Computed values

[transition-state theory on HSE06-D3(BJ)//r2SCAN+rVV10 with a ωB97M-V cluster correction] OH-terminated SiO2(101) (α-cristobalite, single silanols, 4.9 OH nm⁻²), etch step (*O)3SiBr + HCl(g) → (*O)2SiBrCl + *OH (HCl breaking the Si-O back bond), A_cell = 1.63 nm² (remark: r2SCAN+rVV10 missed its lab check on barriers): log10 of the forward rate constant (s⁻¹) at 25 °C, starting from the adsorbed reactant = -21.2, log10 of the forward rate constant (s⁻¹) at 250 °C, starting from the adsorbed reactant = -7.0, log10 of the forward rate constant (s⁻¹) at 600 °C, starting from the adsorbed reactant = 0.6